DFT results

We ran optB88-vdW on Hf3WSi2 in C2 (remark: doubtful: it includes the strain energy of another functional's geometry) and found that its formation energy is -0.5 eV/atom.
When SrMgH4 in Cmc21 is calculated with PW91 (remark: doubtful: it includes the strain energy of another functional's geometry), the formation energy is -0.4 eV/atom.
We ran PBE on MoPdSi in F-43m and found that its formation energy is 0.3 eV/atom.
When ordered Ge0.375Si0.625 in Pm is calculated with PET-OMAD-S (machine-learned potential), the formation energy is 0.0 eV/atom.
When Cu2CrF6 in P42/mnm is calculated with PBE+U, the formation energy is -2.2 eV/atom.
We ran PBE on MoMnCoAl in P-43m and found that its formation energy is -0.2 eV/atom.
When HgSnSeTe in R3m is calculated with PBE, the formation energy is -0.2 eV/atom.
We ran PBEsol on ScGaAl2N4 in P3m1 and found that its formation energy is -1.3 eV/atom.
When Y2Co2AlAs in P4mm is calculated with PBE, the formation energy is -0.6 eV/atom.
We ran PBEsol on In3AlP2As2 in R3m and found that its formation energy is -0.2 eV/atom.
When MoSn2S3Se3 in P3m1 is calculated with rev-vdW-DF2, the formation energy is -0.4 eV/atom.
We ran PBEsol on TaSi in Cmmm (remark: doubtful: it includes the strain energy of another functional's geometry) and found that its formation energy is -0.3 eV/atom.
We ran r2SCAN on Pb3C2Ge in P3m1 and found that its formation energy is 1.1 eV/atom.
We ran PBE on Ni15Al4Sn in P4/mmm and found that its formation energy is -0.4 eV/atom.
When Gd5Re2C7 in Cmmm is calculated with PBE+U, the formation energy is -0.3 eV/atom.
When MnFeCu3Ni3 in P-4m2 is calculated with PBEsol, the formation energy is 0.1 eV/atom.
When Ti3Se4Te2 in P-3m1 is calculated with PBE (remark: doubtful: it includes the strain energy of another functional's geometry), the formation energy is -1.0 eV/atom.
When YMn3Nb3Ge6 in P6mm is calculated with r2SCAN (remark: doubtful: it includes the strain energy of another functional's geometry), the formation energy is -0.3 eV/atom.
When CuAl2-type FeSn2 (ferromagnetic) is calculated with WC (remark: doubtful: it includes the strain energy of another functional's geometry), the formation energy is -0.1 eV/atom.
We ran PBE on Fe2CoCu in Cmmm and found that its formation energy is 0.1 eV/atom.
We ran LDA on BaSrTi2O6 in R3m and found that its formation energy is -3.5 eV/atom.
We ran PET-OMat-S (machine-learned potential) on Zr6GaSn in P-6m2 and found that its formation energy is -0.3 eV/atom.
We ran PBE+D4 on Mg2LaCu9 in P63/mmc (remark: doubtful: it includes the strain energy of another functional's geometry) and found that its formation energy is -0.1 eV/atom.
We ran PBE+U on KZnMnF6 in Imma and found that its formation energy is -2.8 eV/atom.
We ran PBE on BaMn6Ni2Al3 in P6/mmm and found that its formation energy is 0.1 eV/atom.
When Ga2Al3BN6 in P3m1 is calculated with PBEsol (remark: doubtful: it includes the strain energy of another functional's geometry), the formation energy is -1.0 eV/atom.
When ZrTaN2 in P-6 is calculated with PBEsol, the formation energy is -1.5 eV/atom.
When AgBiSbI in R3m is calculated with PBE+D3(BJ), the formation energy is -0.2 eV/atom.
We ran RPBE on HgMgSeTe in R3m and found that its formation energy is -0.7 eV/atom.
When ordered AuGa1.75Al0.25 in Amm2 is calculated with WC, the formation energy is -0.2 eV/atom.
We ran PBEsol on TaNb2Co8Ni in Pmm2 (remark: doubtful: it includes the strain energy of another functional's geometry) and found that its formation energy is -0.2 eV/atom.
When SnZn2Te3 in I4/mmm is calculated with PET-MAD-S 1.6 (machine-learned potential), the formation energy is -0.2 eV/atom.